DFT results

monoclinic HfO2 (P21/c), W on Hf's site, charge -2, spin 1, about C1 symmetry, nucleus: W with 6 O at 2.03 to 2.36 Å, part of the defect and with the most spin
functional: DD-PBE0 on HSE06 geometries
remark: transition-metal guests' couplings missed their lab check; this charge is never the stable one; the orbital term is left out, and may be large; the isotropic part lacks core polarization
axial ¹⁸³W hyperfine coupling b (A∥ = a + 2b): 6.86 MHz

InGaZnO4 (IGZO) (P2/m, #10), W–vacancy defect pair (WIn–VIn), Ga and Zn ordered in rows, charge +1, spin 1/2, on the In site with 6 O at a mean 2.19 Å and the In site with 6 O at a mean 2.19 Å, about C1 symmetry, nucleus: W with 6 O at 1.80 to 2.17 Å, part of the defect, 5.23 Å from the atom with the most spin
functional: HSE06
remark: transition-metal guests' couplings missed their lab check; the isotropic part lacks core polarization; in a test radical the isotropic part was over 25% off the all-electron value
axial ¹⁸³W hyperfine coupling b (A∥ = a + 2b): 0.03 MHz